First-principles data

Ta4InC2P (P-6m2), Hf substituting for Ta (site 1 of 2), 1 in 16 by r2SCAN => DOS within ~0.4 eV of EF 0.355 states/eV per atom
RaCa₂Sb₂(112̄0) surface (P3̄m1, No. 164), 10.3 Å thick by HISS+SOC (remark: doubtful: it includes the strain energy of another functional's geometry) => surface energy γ 0.61 J m⁻²